[CCSD(T)//ωB97X-D3(BJ)] the gas-phase addition WOCl4 + H2 → WH(OH)Cl4 (remark: not checked against measurements): enthalpy of reaction at 298 K = 94.9 kJ/mol